Calculations on a neutral B interstitial in CaIrO3 in Cmcm (30-atom cell) with DFT-PBEsol (remark: doubtful) yield a net spin magnetic moment per cell of 0.000 μB.

With DFT-PBEsol, we obtain for a S-on-N substitution (next to 1 Ge and 2 Si) in GeSiN2O in P2_1 (doped with 25% sulfur) a calculated maximum bandgap in the neighbourhood of the Fermi energy of 1.099 eV and a calculated highest occupied to lowest unoccupied eigenvalue gap of 0.000 eV.

With DFT-r2SCAN, we obtain for a neutral N interstitial in MnB2 in P6/mmm (B-rich limit, 24-atom supercell) (remark: doubtful: it includes the strain energy of another functional's geometry) a defect formation enthalpy ΔHf of 6.44 eV.

Calculations on B2 FeCr with DFT-PBE yield a mean density of states in a window of roughly ±0.4 eV centred on EF of 1.540 states/eV per atom, a spin polarisation of the electronic states near the Fermi level of 58.25 %, a highest spin moment of any atom of 1.333 μB, a directionally averaged bare plasma frequency of 5.439 eV and a directionally averaged resistivity–mean free path product of 5.205 10⁻¹⁶ Ω m².

With PET-OMat-S (machine-learned potential), we obtain for a (11-20)-oriented surface of δ′-NbN in P6_3/mmc (film 6.0 angstroms in thickness) a surface energy per unit area of 2.22 J/m2.

Calculations on AlGa2PSb2 in P3m1 with DFT-PBEsol yield a formation energy from the elements of -0.14 eV/atom.

Calculations on the neutral Al vacancy (site 2 of 2) in AlB2As2P in P3m1 (periodic cell with 48 atoms) with DFT-PBEsol yield an avg. 1NN radial relaxation around the defect (+ outward, − inward) of -0.347 Å and a maximum atomic displacement in the host lattice of 0.410 Å.

Calculations on a neutral C-on-Si antisite (site 1 of 3) in SnSiC2 in P3m1 (periodic cell with 36 atoms) with DFT-PBE yield an avg. 1NN radial relaxation around the defect (+ outward, − inward) of -0.243 Å and a maximum atomic displacement in the host lattice of 0.248 Å.

Calculations on a neutral Se vacancy (site 1 of 4) in In3GaSe4 in P3m1 (32-atom cell) with HSE06@PBE yield a calculated maximum bandgap in the neighbourhood of the Fermi energy of 0.815 eV and a calculated highest occupied to lowest unoccupied eigenvalue gap of 0.815 eV.

Calculations on a (001)-oriented surface of monoclinic Ga2O3 (film 16.8 angstroms in thickness) with rev-vdW-DF2 yield a calculated direct gap Eg,dir of 1.261 eV. In the lab, bulk Ga2O3 (β, C2/m) shows a smallest direct gap of 4.9 eV (ARPES).

With PBE+D3(BJ), we obtain for a Nb-on-Ta substitution in MoTaSe3Te in P3m1 (1 out of 4) (remark: doubtful: the cells may differ in a second way, such as a distortion that only some of them made, so their differences needn't come from the stated change) a mean density of states in a window of roughly ±0.4 eV centred on EF of 0.390 states/eV per atom.

With DFT-PBEsol, we obtain for La2Ni2In in P4/mbm a volume of 21.5 Å^3/atom.

Calculations on a (110)-oriented surface of PtCo2Fe3 in P4/mmm (film 7.8 angstroms in thickness) with DFT (LDA) yield a net spin moment of 2.05 Bohr magnetons per atom.

Calculations on La3ScGe3 in P-6m2 with PET-OMAD-S (machine-learned potential) (remark: doubtful: it relaxed to a cell whose proportions differ from the given one's by over 8%) yield a volume of 27.0 Å^3/atom.

With SCAN, we obtain for Nb at a substitutional site in W in Im-3m (1 out of 32) (remark: doubtful: it includes the strain energy of another functional's geometry) a substitutional energy of -0.22 eV.

With HSEsol, we obtain for an atomically thin sheet of GaTlSeTe in R3m (1L) a calculated direct gap Eg,dir of 1.946 eV.

With MACE-MPA-0+D3(BJ) (machine-learned potential), we obtain for an atomically thin sheet of Pt2HfSe6 in C2/m (1L) a cleavage energy of 0.58 J/m2.

With vdW-DF-cx, we obtain for a (100)-oriented surface of AlGa2As2Sb in I-4m2 (film 4.2 angstroms in thickness) (remark: doubtful: it includes the strain energy of another functional's geometry) a surface energy per unit area of 0.64 J/m2.

With PBE+D3, we obtain for the (100) surface of AlBP2 in C2/m (11.7 Å film) a mean density of states in a window of roughly ±0.2 eV centred on EF of 0.224 states/eV per atom.

Calculations on a neutral Si interstitial in fluorite-type CoSi2 in Fm-3m (Co-rich limit, 24-atom supercell) with DFT (LDA) (remark: doubtful: it includes the strain energy of another functional's geometry) yield a defect formation enthalpy ΔHf of 2.56 eV.

With DFT-PBE, we obtain for the (010) surface of monoclinic Ga2S3 in Cc (13.1 Å film) an IP of 6.17 eV.

Calculations on PbCaB4C4 in I422 with DFT-PBE yield a cell length a of 5.381 Å, a c of 8.089 Å, a density of 4.801 g/cc, an average nearest-neighbor distance of 1.805 Å and a minimum interatomic distance of 1.540 Å.

With DFT-PBE, we obtain for a (11-20)-oriented surface of EuGe2-type CaSi2 (film 5.8 angstroms in thickness) an average nearest-neighbor distance of 2.667 Å, an extent of the slab's atomic coordinates along the surface normal of 4.289 Å and a minimum interatomic distance of 2.356 Å.

Calculations on an atomically thin sheet of CdI2-type SnSe2 (4 monolayers) with rev-vdW-DF2 yield a hole effective mass mh* harmonically averaged over directions of 1.189 m0.